Calculated properties

At the BEEF-vdW level, Au2Sn2Te3 [Cmce] shows a calculated electronic band gap of 0.00 eV.
According to r2SCAN+D3(BJ), Pt3SeS3Te2 [P3m1, no. 156] (0% unlike-species pairs, P3m1 ordering) has an average volume per atom of 20.7 Å³ per atom.
At the r2SCAN+rVV10 level, Ba2PbZr3O9 [C2, no. 5] (under biaxial strain of +3.6% in the (100) plane, other dimensions fixed) shows a calculated electronic band gap of 3.80 eV.
At the DFT-HSE06 level, Fe3PtNi4 [C2/m, no. 12] ((010)-plane biaxial strain: -4.5%) shows a calculated electronic band gap of 0.00 eV.
At the DFT-PBEsol level, Pt4CuZn3 [I4/mmm, no. 139] ((110)-plane biaxial strain: +1.5%) shows a D(E) averaged from about 0.2 eV below to about 0.2 eV above E_F of 0.282 states/eV per atom, an E_strain of 6.244 meV atom⁻¹ and an avg. in-plane stress (+ = tension) of 4.857 GPa.
According to DD-r2SCANH, SrMnCl4 [P2/m, no. 10] (two-up, one-down spin sequence) has a magnetic moment of 0.28 Bohr magnetons per atom.
At the DFT-PBEsol level, Sc4GaC2Bi [P-6m2, no. 187] (constrained to the Sc4GaC2Sb lattice) shows a K_0 of 107 GPa.
At the PET-MAD-S 1.6 (machine-learned potential) level, Zr3Ir2RhIn3 [P-62m, no. 189] (remark: without LO-TO splitting) shows a top zone-centre optical mode of 227 cm⁻¹.